Computed values

1. hydroxylated monoclinic HfO2(-111), with 2.3 terminal OH and 2.3 bridging OH per nm², surface Hf atom (bonded to 6 O, and to F of the adsorbate; 2.0 Å below the adsorbate-free surface's top heavy atom) beside reacted HF (split into F (on Hf) and H (on O)), coverage 0.76 per nm²: HSE06 ΔSCF on r²SCAN+rVV10 geometries (remark: its lab check passed, but had no case like this; its calibration, in a metal, may not carry over; other products may be lower; less sure for a transition metal in a compound) hafnium 4f7/2 ionisation energy referred to the adsorbate-free surface's vacuum level after calibration against a single measured line 21.47 eV